First-principles data

* CuAu-I ordered In0.5Ga0.5As (P-4m2), vacancy-Si pair (V_In–Si_Ga), In and Ga in alternate (001) planes (the real alloy is mostly random), charge 0, C1 symmetry: PBEsol at r2SCAN's lattice mean bond length d_Si–As from the defect Si to its 4 nearest As atoms (64-atom host supercell, 1×1×1 k-mesh) 2.434 Å